Simulation summary

A surface Hf atom (bonded to 6 O, and to O of the adsorbate; 1.9 Å below the adsorbate-free surface's top heavy atom; one of 2 alike) beside intact adsorbed tricarbonyl(1,3-cyclohexadiene)ruthenium on hydroxylated monoclinic HfO2(-111), with 2.3 terminal OH and 2.3 bridging OH per nm² (coverage 0.76 per nm²) was studied in PBEsol ΔSCF on r2SCAN+rVV10 geometries (remark: its lab check passed, but had no case like this; its calibration, in a metal, may not carry over; less sure for a transition metal in a compound), where its E_B(Hf 4f7/2) (adsorbate-free surface E_vac = 0, calibrated to one experimental line) equals 21.17 eV.
A Hf atom (in Cl3Hf; bonded to 3 Cl, and to 2 O of the surface) of the adsorbed product of the step O-H* + HfCl4 → O-HfCl3* + HCl on hydroxylated anatase TiO2(001), with 4.7 terminal OH per nm² (coverage 0.78 per nm²) was studied in HSE06 ΔSCF on r2SCAN+rVV10 geometries (remark: its lab check passed, but had no case like this; the real surface's full reconstruction is left out; its calibration, in a metal, may not carry over; the product may have lower forms; less sure for a transition metal in a compound), where its E_B(Hf 4f7/2) (adsorbate-free surface E_vac = 0, calibrated to one experimental line) equals 22.38 eV.
Within r2SCAN ΔSCF on r2SCAN+rVV10 geometries, a Hf atom (bonded to 4 Cl, and to F of the surface) of intact adsorbed HfCl4 on amorphous SiO2 with 4.1 F per nm² (coverage 0.69 per nm²) (remark: its lab check passed, but had no case like this; one small patch, and a learned potential made the glass; the surface is metastable, as it has a lower form; its calibration, in a metal, may not carry over; less sure for a transition metal in a compound) is found to have an E_B(Hf 4f7/2) (adsorbate-free surface E_vac = 0, calibrated to one experimental line) of 23.64 eV.
A Hf atom (in C9H24HfN3; bonded to 3 N, and to 2 N of the surface) of the adsorbed product of the step N-H* + Hf(NEtMe)4 → N-Hf(NEtMe)3* + HNEtMe on β-Si3N4(0001) termination carrying 6.0 NH2 + 6.0 NH per nm² (0.67 nm⁻² coverage) was studied in PBEsol ΔSCF on r2SCAN+rVV10 geometries (remark: its lab check passed, but had no case like this; its calibration, in a metal, may not carry over; the product may have lower forms; less sure for a transition metal in a compound), where its E_B(Hf 4f7/2) (adsorbate-free surface E_vac = 0, calibrated to one experimental line) equals 18.94 eV.
A Hf atom (in C9H24HfN3; bonded to 3 N, and to Si of the surface) of the adsorbed product of the step Si-H* + Hf(NEtMe)4 → Si-Hf(NEtMe)3* + HNEtMe on Si(111), with one H on each top Si atom (coverage 0.87 per nm²) was studied in r2SCAN ΔSCF on r2SCAN+rVV10 geometries (remark: its lab check passed, but had no case like this; its calibration, in a metal, may not carry over; the product may have lower forms; less sure for a transition metal in a compound), where its E_B(Hf 4f7/2) (adsorbate-free surface E_vac = 0, calibrated to one experimental line) equals 20.30 eV.